Simulation summary

formula  system  functional  remark  result
4H-SiC(0001) covered by adsorbed hydrogen  neutral P atom on C's site, simulation cell of area 0.98 nm²  RPBE//r2SCAN+rVV10  r2SCAN+rVV10 missed its lab check; a state is metallic, and so sensitive to the k-mesh  segregation energy from the sixth atomic layer to the second atomic layer (negative if favourable) -0.56 eV; segregation energy from the sixth atomic layer to the fourth atomic layer (negative if favourable) -0.12 eV
4H-SiC(000-1) covered by adsorbed hydrogen  neutral As atom on Si's site, simulation cell of area 0.98 nm²  RPBE//r2SCAN+rVV10  r2SCAN+rVV10 missed its lab check; a state is metallic, and so sensitive to the k-mesh; a structure isn't fully relaxed  segregation energy from the sixth atomic layer to the second atomic layer (negative if favourable) 0.19 eV